Computed values

NbI2F2 [Immm, #71] by HSE → calculated least direct gap 2.86 eV, calculated band gap with spin-orbit coupling 2.72 eV, calculated least direct gap with spin-orbit coupling 2.73 eV
CsRbPaO4 [I4mm, #107] by HSE → calculated least direct gap 0.84 eV
RaAs3 [C2/m, #12] by HSE → calculated least direct gap 0.33 eV, calculated band gap with spin-orbit coupling 0.16 eV, calculated least direct gap with spin-orbit coupling 0.33 eV
CuPdZr2F11 [C2/m, #12] by HSE → calculated least direct gap 0.44 eV
K2CrCl6 [Fm-3m, #225] by HSE → calculated least direct gap 1.22 eV
Te2SO7 [Pmn21, #31] by HSE → calculated least direct gap 5.01 eV, calculated band gap with spin-orbit coupling 4.77 eV, calculated least direct gap with spin-orbit coupling 4.85 eV
Ga2GeS [I-42d, #122] by HSE → calculated least direct gap 1.57 eV, calculated band gap with spin-orbit coupling 1.55 eV
Na5HgF8 [I-4, #82] by r²SCAN → calculated least direct gap 0.60 eV, calculated band gap with spin-orbit coupling 0.58 eV